Calculated properties

## 4H-carborundum, pair made of phosphorus replacing carbon and titanium replacing silicon, 4H structure, charge state 0, defect slightly distorted from C_3v to Cs
PBEsol at r2SCAN's lattice results
mean distance from P to 3 Si neighbours (for the defect's P): 2.162 Å